According to GGA-PBEsol, In<sub>4</sub>CdZnSe<sub>8</sub> (#5) has an enthalpy of mixing ΔH<sub>mix</sub> from the Aem2 end members CdIn<sub>2</sub>Se<sub>4</sub> and ZnIn<sub>2</sub>Se<sub>4</sub> of 1.179 meV/atom.